Calculated properties

When SnSiO4 in F-43m is calculated with GGA-PBE, the volume is 22.8 Å³ per atom.
When MgMn3F8 in Immm is calculated with GGA-PBE, the mean electron effective mass is 0.56 electron masses.
We ran GGA-PBE on SnGeInSb3Te8 in Pm and found that its formation energy is -0.06 eV per atom.
We ran SevenNet-l3i5 (machine-learned potential) on Pd6ZnBBi in P-6 and found that its bulk modulus is 139 GPa.
When CaPd2Si2 in I4/mmm is calculated with MACE-MPA-0 (machine-learned potential), the volume is 17.7 Å³ per atom.
When CuScF2Cl2 in P4mm is calculated with PBE+D3(BJ), the volume is 16.6 Å³ per atom.
When Ge2SiN4 in Cc (-2% uniaxial strain along [010]) is calculated with LDA, the mean electron effective mass is 0.34 electron masses.
When rock-salt CsCl in Fm-3m (+1% uniaxial strain along [110]) is calculated with GW (G₀W₀@PBE), the computed band gap is 7.54 eV. Experimentally, unstrained CsCl (Pm-3m) has a band gap of 8.2 eV.
We ran LDA on VFe2Co in P4/mmm (+0.75% uniaxial strain along [100]) (remark: doubtful) and found that its net magnetic moment is 1.07 μB per atom.
We ran GGA-PBEsol on GdYPt2Sn2 in R3m and found that its formation energy is -1.03 eV per atom.
We ran MACE-MPA-0 (machine-learned potential) on WHfS4 in I-4 and found that its bulk modulus is 20 GPa.
When zinc-blende GeC (+3% biaxial strain in the (001) plane, other dimensions held) is calculated with GGA-PBEsol, the mean electron effective mass is 0.33 electron masses.
We ran MACE-MPA-0 (machine-learned potential) on ZnCuRh4O8 in F-43m and found that its volume is 11.5 Å³ per atom.
We ran rev-vdW-DF2 on TlNbSe2Te2 in P-6m2 and found that its volume is 25.7 Å³ per atom.
We ran r²SCAN on rock-salt SiC and found that its density of states within about 0.2 eV of the Fermi level is 0.109 states/eV per atom.
We ran PET-OMat-S (machine-learned potential) on Ti2PtNiSi4 in Pm (+0.5% biaxial strain in the (010) plane) and found that its volume is 14.6 Å³ per atom.